In2Al3P5 (space group R3m), (11-20) surface, 8.0 Å film
functional: PBEsol+D3(BJ)
E_vac − E_CBM: 4.3 eV

Hf2CSe(11-20) slab (space group No. 160), d_slab = 5.1 Å
functional: HSE03
E_vac − E_CBM: 3.6 eV

MgZn4S4Te(11-20) slab (space group No. 160), d_slab = 5.9 Å
functional: PBEsol+D3(BJ)
E_vac − E_CBM: 3.0 eV

magnesium selenate(100) slab (space group No. 82), d_slab = 10.8 Å
functional: N12-SX
E_vac − E_CBM: 4.3 eV

ZrP2O6F2 (space group No. 164), nanosheet, 3L
functional: HSE06+D3
E_vac − E_CBM: 3.1 eV

Na2Nb2Se3S(11-20) slab (space group No. 156), d_slab = 5.2 Å
functional: DFT-HSE06
E_vac − E_CBM: 3.8 eV

H3CdSI3 (space group P1), sheet, 2 layers
functional: DFT (LDA)
remark: doubtful
E_vac − E_CBM: 3.4 eV

RbHgF2Br(110) slab (space group No. 11), d_slab = 3.9 Å
functional: DFT-HSE06
E_vac − E_CBM: 3.4 eV

CaCu2GeSe4(100) slab (space group No. 121), d_slab = 9.1 Å
functional: DFT-PBEsol
E_vac − E_CBM: 4.0 eV

zirconium disulphide (space group No. 166), nanosheet, 4L
functional: rVV10
E_vac − E_CBM: 5.6 eV

ordered Tl2S0.5Se0.5(010) slab (space group No. 12), d_slab = 6.5 Å
functional: DFT-HSE06
E_vac − E_CBM: 3.2 eV

CaAg2TeSe4 (space group Imma), (110) surface, 5.7 Å film
functional: DFT-r2SCAN
E_vac − E_CBM: 4.3 eV

LaCN2F, (110) thin film, slab thickness of about 13 Å, indexed in the ordered cell, F atoms nearest the surface replaced with H
functional: DFT-PBEsol
E_vac − E_CBM: 2.6 eV

ZrPtSSe3, nanosheet
functional: DFT-HSE06
remark: doubtful
E_vac − E_CBM: 4.6 eV

HgPb2Br4(001) slab (space group No. 12), d_slab = 21.7 Å
functional: DFT (LDA)
E_vac − E_CBM: 4.9 eV

BaCaCdPAs(010) slab (space group No. 36), d_slab = 8.6 Å
functional: BEEF-vdW
E_vac − E_CBM: 2.3 eV